Computed values

When Nb3CoNi2Si3 (P3m1, No. 156) is calculated with r2SCAN meta-GGA, the electronic density of states near the Fermi level (within about 0.2 eV) is 0.453 states/eV per atom. We ran DFT (PBEsol) on PtCu3 (Pmm2, No. 25) and found that its electronic density of states near the Fermi level (within about 0.2 eV) is 0.364 states/eV per atom. When WMo3S4Se2Te2 (P3m1) (P3m1 order with 4% unlike pairs) is calculated with PBEsol+DMFT, the largest lasting magnetic moment of any d shell in the paramagnetic regime is 0.087 μ_B, the largest instantaneous d-shell magnetic moment is 1.760 μ_B and the m*/m_band is 1.030. We ran MS2 on TaCo (Pm-3m, No. 221) (remark: not the ground state) and found that its computed E_gap is 0.00 eV. When InAl3P4 (Amm2) (-1% biaxial strain in the (100) plane) is calculated with OFR2, the E_strain is 1.876 meV/atom and the average in-plane stress (tensile positive) is -1.651 GPa. We ran DFT (PBEsol) on CaYSe2 (R-3m) (+3% biaxial strain in the (0001) plane) and found that its volume per atom is 24.6 A^3/atom. When Sc6As4TeS (C2/m, No. 12) (+2% uniaxial strain parallel to [001]) is calculated with r²SCAN+D3(BJ)-ATM, the volume per atom is 20.8 A^3/atom. We ran TASK on C5H8NO3PS (P21/c, No. 14) (P = 1.5 GPa) and found that its computed minimum direct band gap is 3.123 eV.